Calculated properties

Formula; Space group; Method; Cell parameter a [Å]; b [Å]; c-axis length [Å]; Beta [deg]
Tl2Hg3Se4; C2/c; r²SCAN+rVV10; 12.010; 6.972; 13.282; 116.20